Calculated properties

Ag7Cd in Fmmm, #69 | HSE06 hybrid DFT | atomic volume: 18.0 A^3/atom
C9H7N5 in P-1, at 3 GPa | rVV10 | average electron effective mass: 2.76 m0
Fe3MnNi8 in Fmmm, #69, strained +4.5% in shear between [001] and [010] | HSE06 hybrid DFT | DOS near EF (about ±0.4 eV): 0.263 states/eV per atom | spin polarisation of the electronic states near the Fermi level: -18.65 % | highest spin moment of any atom: 3.820 μB
Ge6Se5Te in C2/m, #12, external pressure of 0.5 GPa | BEEF-vdW | atomic volume: 24.9 A^3/atom
C6H6N2O5 in P2_1/c, #14, external pressure of 1 GPa | vdW-DF-cx | theoretical min. direct gap: 2.235 eV
chalcopyrite CdSnAs2 in I-42d, +2% uniaxial strain along [100] | optPBE-vdW | atomic volume: 30.1 A^3/atom
Ti3AuIn2 in P4/mmm | r2SCAN meta-GGA | second-order elastic constant C33: 171.8 GPa | second-order elastic constant C44: 87.55 GPa | isotropic Poisson ratio (VRH): 0.286 | polycrystalline longitudinal sound velocity: 4.782 km/s | vt (polycrystal): 2.616 km/s | ΘD (elastic): 329.9 K
In2S2Se in I4_1md, #109 | PET-OMat-S (machine-learned potential) | Voigt–Reuss–Hill shear modulus: 3.84 GPa | E_Hill: 10.73 GPa | second-order elastic constant C11: 29.01 GPa | second-order elastic constant C12: 16.29 GPa | second-order elastic constant C13: 9.18 GPa | second-order elastic constant C33: 30.38 GPa
Cs2S3Si in C2/m, #12 | EV93 | average electron effective mass: 1.59 m0
Ag6CuNi3Ru6 in Fmm2, #42 | r2SCAN+SOC | DOS near EF (about ±0.4 eV): 0.972 states/eV per atom
Zn8SSe7 in P3m1 | vdW-DF (remark: doubtful: it includes the strain energy of another functional's geometry) | E_f: -0.70 eV/atom
C15 Co2Nb, uniaxial strain ∥ [001]: -1.5% | PET-OMat-S (machine-learned potential) | E_strain: 2.251 meV atom⁻¹ | applied uniaxial stress (σ > 0 for tension): -3.772 GPa